DFT results

Calculations on MgCd$_{4}$O$_{5}$ [I$\bar{4}$] with HSE06 yield a HSE06 Fermi surface complexity factor for electrons of 0.9, a smallest principal electron effective mass (HSE06) of 0.23 m₀, a m$_{e}$* (HSE06, heaviest direction) of 0.24 m₀, an assured HSE06 conduction-band complexity factor of 0.9 and an assured HSE06 electron DOS effective mass of 0.23 m₀.

Calculations on monoclinic GaAlO$_{3}$ [C2/m] with HSE06 yield a HSE06 Fermi surface complexity factor for electrons of 1, a smallest principal electron effective mass (HSE06) of 0.33 m₀, a m$_{e}$* (HSE06, heaviest direction) of 0.37 m₀, a minimum vertical separation between the two lowest conduction bands near the CBM (HSE06) of 2.37 eV, an assured HSE06 conduction-band complexity factor of 1 and an assured HSE06 electron DOS effective mass of 0.35 m₀.

Calculations on Mg$_{3}$CdO$_{4}$ [Cmmm] with HSE06 yield a HSE06 Fermi surface complexity factor for electrons of 1, a smallest principal electron effective mass (HSE06) of 0.31 m₀, a m$_{e}$* (HSE06, heaviest direction) of 0.33 m₀, an assured HSE06 conduction-band complexity factor of 1, an assured HSE06 electron DOS effective mass of 0.31 m₀ and a minimum vertical separation between the two lowest conduction bands near the CBM (HSE06, up to 5 eV) of 3.76 eV.

With HSE06, we obtain for Mg$_{4}$ZnO$_{5}$ [I4/m] a HSE06 Fermi surface complexity factor for electrons of 1, a smallest principal electron effective mass (HSE06) of 0.35 m₀, a m$_{e}$* (HSE06, heaviest direction) of 0.36 m₀, an assured HSE06 conduction-band complexity factor of 1 and an assured HSE06 electron DOS effective mass of 0.35 m₀.